Calculated properties

## Mn5Ru6Ga [Cmmm], 99Ru Mössbauer spectrum
r2SCAN results
average isomer shift relative to Ru metal: -0.18 mm/s

## monoclinic Ag2Ru2O7 [C2/m]
r2SCAN shifted to the HSE06 gap results
static index of refraction (electronic only): 3.08
high-frequency dielectric constant: 9.50
refractive index n (λ = 589 nm): 3.62
long-wavelength birefringence: 0.690
Δn(589 nm): 1.373
optical absorption edge at 1 μm⁻¹ (direct transitions only): 1.55 eV

## UFeSi [Pnma]
r2SCAN results
unscreened Drude plasma frequency ħω_p: 2.52 eV
smallest eigenvalue of the unscreened plasma frequency tensor: 2.24 eV
position of the lowest plasmon resonance: 16.86 eV
solar absorptivity of the opaque material: 42 %
visible light transmission (VLT) through a 10 nm film: 20 %
energy width ΔE of the hyperbolic window: 0.00 eV

## orthorhombic bismuth manganite [Pnma]
r2SCAN+U results
mean Bader atomic volume of bismuth: 16.6 Å^3
mean Bader atomic volume of manganese: 7.9 Å^3
mean Bader atomic volume of oxygen: 12.0 Å^3

## trigonal CsMgRhCl6 [P312]
r2SCAN+rVV10 results
volume per atom: 29.3 Å³ per atom

## orthorhombic CsSm2CuSe4 [Cmcm]
r2SCAN+rVV10 results
Cu quadrupolar coupling constant CQ (absolute value): 14.2 MHz
Cu NQR frequency ν_NQR (highest line): 7.59 MHz

## orthorhombic Mg2Au3 [Fdd2]
r2SCAN results
mean Bader atomic volume of magnesium: 5.7 Å^3
mean Bader atomic volume of gold: 25.4 Å^3

## orthorhombic NaEuAsS4 [Ama2]
r2SCAN results
maximum sphere-projected spin moment: 6.77 Bohr magnetons
altermagnetic stabilisation energy, min E_other − min EAM: -0.9 meV per magnetic atom

## orthorhombic Ba2BiAlTe5 [Cmc21]
r2SCAN+rVV10 results
hull distance: 0.0 meV/atom
cohesive energy (E_coh): 3.78 eV/atom
mass density: 5.89 g/cm³
DFT+SOC formation energy: -1.167 eV/atom

## orthorhombic Fe5Ni3 [Fmmm]
r2SCAN results
magnetic moment per atom: 2.01 μ_B/atom
measured: Fe0.625Ni0.375 (alloy): saturation moment per atom = 1.914 μB (2 K, mean moment, mainly fcc)

## monoclinic C16H10CoN12 [C2/m]
r2SCAN+rVV10 results
electric field gradient Vzz at Co: -12.1 ×10²¹ V/m²
Co-site field-gradient asymmetry parameter: 0.25
Co quadrupolar coupling constant CQ (absolute value): 123 MHz
Co NQR frequency ν_NQR (highest line): 26.2 MHz

## tetragonal SrMgZnSn2 [I-4m2]
r2SCAN results
imaginary part of the interband dielectric function at 3 eV: 18
imaginary part of the interband dielectric function at 5 eV: 5.4